We ran r2SCAN+rVV10 on one Cs atom on free-standing monolayer 1T-HfSe2 with two Se vacancies, one in each face and as close as they can be (where it lands) (remark: the spin state depends on the k-mesh) and found that its Hirshfeld moment of Cs is 0.06 μB and its net spin moment is 3 μB.